Computed values

[r²SCAN] In2Ga2As2PSb in Cmm2: volume per atom = 26 Å³/atom
[r²SCAN+D3(BJ)] N3SO2F in Cc, at 1 GPa: volume per atom = 13 Å³/atom
[r²SCAN] W2GaP in P4mm: volume per atom = 15 Å³/atom
[DFT-LDA] KLi2As in R-3m: volume per atom = 22 Å³/atom
[GGA-PBEsol] PbCO2Cl in C2/m: volume per atom = 16 Å³/atom
[r²SCAN] FeCo3 in R-3m: volume per atom = 11 Å³/atom
[LAK] MgCdS2 in P3m1: volume per atom = 25 Å³/atom
[GGA-PBEsol] RbB3S5 in P1: volume per atom = 22 Å³/atom